Compound  Space group  System  Method  Calculated E_gap [eV]  lab value
tetragonal Mg2SeTe  I-42d  -  HSE03  3.0  -
rhombohedral Mg2Pb3S5  R-3m  +2% [1-100] uniaxial strain, lateral dimensions fixed  HSE06  0.9  -
GaAl3N3P  Amm2  at 3 GPa  HSE06  0.4  -
HfAuIn  F-43m  -  PBE0  1.2  -
tetragonal Pd3Sn  I4/mmm  -  r2SCAN+rVV10  0.0  -
rhombohedral FePd3  R-3m  -  vdW-DF-cx  0.0  FePd3 (Pm-3m): band gap 0 eV (a metal, no gap)
tetragonal Ru2Ni4Al3Ge3  I4/mmm  -  r²SCAN  0.0  -
tetragonal Mg2Zn3O5  I-4m2  -  WC  1.3  Zn0.6Mg0.4O (alloy, wurtzite, P63mc): optical gap 4.35 eV (film, 298 K, direct-gap plot, excitonic edge, barrier layer, optical transmittance)